{"compound": "orthorhombic Al4As3Ga2Sb3", "space_group": "Pmm2", "method": "r2SCAN meta-GGA", "ρ [g/cm3]": 4.458, "mean NN distance [angstrom]": 2.544, "cell length a [angstrom]": 4.191, "b [angstrom]": 4.192, "lattice constant c [angstrom]": 17.75, "mean distance between the antimony site and the 4 closest atoms [angstrom]": 2.632}
{"compound": "cubic CGaLa3", "space_group": "Pm-3m", "method": "DFT (PBEsol)", "ρ [g/cm3]": 6.227, "mean NN distance [angstrom]": 2.763, "cell length a [angstrom]": 5.103, "mean distance between the lanthanum site and the 2 closest atoms [angstrom]": 2.552}
{"compound": "cubic Ba3GaO", "space_group": "Pm-3m", "method": "r2SCAN meta-GGA", "ρ [g/cm3]": 5.166, "mean NN distance [angstrom]": 2.939, "cell length a [angstrom]": 5.428, "mean distance between the barium site and the 2 closest atoms [angstrom]": 2.714}
{"compound": "tetragonal AlMg2Y3", "space_group": "P4/mmm", "method": "r2SCAN meta-GGA", "ρ [g/cm3]": 3.619, "mean NN distance [angstrom]": 3.219, "cell length a [angstrom]": 3.737, "lattice constant c [angstrom]": 11.25, "mean distance between the magnesium site and the 8 closest atoms [angstrom]": 3.277}